Calculated properties

We ran r²SCAN on c-BN:Mg (F-43m) with Mg_B on 1.56% of B sites, 1.3×10²¹ cm⁻³ (periodic array of neutral dopants, at the undoped r2SCAN lattice, no spin-orbit coupling) (remark: not checked against measurements; its carriers are neither clearly free nor bound) and found that its conduction-band shift ΔEc relative to the undoped crystal, aligned at the host cores is 0.020 eV, its spectral weight retained by the conduction band edge is 98 %, its atom-projected weight of Mg at the conduction band edge EC is 1.1 % and its conduction band edge spin splitting (minority minus majority) is 0.005 eV.